Calculated properties

[LDA] Al5GaAs4Sb2 [No. 1], +1% biaxial strain in the (100) plane: computed E_gap = 0.7 eV
[optB88-vdW] Y3CF5 [No. 189] (remark: doubtful): hole conductivity effective mass (directional harmonic mean) = 0.590 m_e